($\bar{1}$11) facet of monoclinic HfO$_2$ hydroxylated to 2.3 terminal and 2.3 bridging OH sites per nm², band of the symmetric Hf-O stretch of OH bonded to two Hf (mixed with the bend of OH bonded to two Hf; Hf-O stretch of OH bonded to two Hf; 2 modes per cell) at the reacting site before the step O-H* + O-HfCl3* → (O)2HfCl2* + HCl (earlier: HfCl4 binds at O-H and loses Cl as HCl), 1.3 nm² cell / r2SCAN+rVV10 (remark: such values missed their lab check in r2SCAN+rVV10; less sure, as it couples to atoms that were held) / minimum harmonic wavenumber among the band's modes: 488 1/cm / ω$_{harm}$ (highest mode of the band): 493 1/cm